First-principles data

According to PET-OMAD-S (machine-learned potential), a (10-10)-oriented hexagonal palladium silicide surface (16.7 Å thick film) has a surface formation energy of 1.69 J/m².
According to DFT-PBE, Sc₃AlGa₂N₆ (space group C2/m) has a static dielectric constant of 44.8.
At the DFT-PBE level, a neutral niobium monovacancy in Ta₂NbN₃ (space group P-6) (supercell of 36 atoms) shows an average DOS within approximately ±0.4 eV of the Fermi level of 0.202 states/eV per atom.
At the DFT (r2SCAN) level, a neutral aluminum monovacancy in zinc-blende aluminum phosphide (space group F-43m) (54-atom supercell, P-rich conditions) shows a formation energy of 4.00 eV.
According to DFT (r2SCAN), the (10-10) surface of TaVC2 (space group R-3m) (4.4 Å film) has a work function Φ of 4.07 eV.
At the DFT-PBEsol level, the (100) surface of LaBC (space group I4mm) (8.0 Å film) shows a theoretical minimum direct energy gap of 0.384 eV.
According to DFT (r2SCAN), a (010) film of AuSe (about 8 Å thick) has an ionization potential of 5.04 eV.
At the SevenNet-0 (machine-learned potential) level, CrAu3 (space group Pm-3m) shows a longitudinal wave speed c_L in a polycrystal of 2.863 km s⁻¹, a polycrystalline transverse sound velocity of 0.499 km s⁻¹ and a θ_D from elastic constants of 65.50 K.